bare Cu(100) surface, reaction Ru(tmm)(CO)3 → C7H5O3Ru* + H* (by C-H scission; Ru(tmm)(CO)3 = tricarbonyl(trimethylenemethane)ruthenium), slab cell with a surface area of 1.01 nm² by rev-vdW-DF2//r2SCAN+rVV10 (remark: r2SCAN+rVV10 missed its lab check on barriers; the adsorbed molecule has a nearly broken bond) -> energy barrier with respect to the adsorbed state 1.65 eV
0.25 ML O(hcp)/Ru(0001) in the (2×2) phase, reaction HfCl4 → HfCl3* + Cl* at a full inhibitor layer of (dimethylamino)trimethylsilane (bound by SiMe3(NMe2) → SiC3H9* + C2H6N*; 1.1 per nm²), slab cell with a surface area of 1.76 nm² by r2SCAN+rVV10 -> dTS(Hf–Cl), reacting atoms 3.20 Å, dTS(Hf–O), reacting atoms 2.01 Å, dTS(Cl–Ru), reacting atoms 2.91 Å
SiO2(101) (α-cristobalite, 4.9 Si-H/nm²), reaction Si-H* + Hf(NEtMe)4 → Si-NEtMe* + HfH(NEtMe)3 (Hf(NEtMe)4 = tetrakis(ethylmethylamido)hafnium), 1.63 nm² periodic slab, gas held at 10 Pa by transition-state theory on r2SCAN+rVV10 (remark: this method missed its lab check on sticking probabilities; an unconfirmed saddle; with estimated vibrations) -> log10 of the net turnover frequency in s⁻¹ at 150 °C, neglecting competing reactions -4.8, log10 of the net turnover frequency in s⁻¹ at 250 °C, neglecting competing reactions -5.1, log10 of the net turnover frequency in s⁻¹ at 350 °C, neglecting competing reactions -5.3, log10 of the net turnover frequency in s⁻¹ at 450 °C, neglecting competing reactions -5.3
amorphous HfO2 with 6.7 OH/nm², reaction O-H* + Hf(NMe2)4 → O-Hf(NMe2)3* + HNMe2 (Hf(NMe2)4 = tetrakis(dimethylamido)hafnium) at a full inhibitor layer of dichlorodimethylsilane (bound by SiMe2Cl2 + H* → SiC2H6Cl* + HCl; 3.3 per nm²), less one molecule per cell,, slab cell with a surface area of 1.19 nm² by HSE06-D3(BJ)//r2SCAN+rVV10 (remark: not checked against measurements; one patch of a glass that a learned potential made) -> energy of the adsorbed products relative to the separated reactants -1.21 eV, overall energy change of reaction from isolated reactants to isolated products -1.15 eV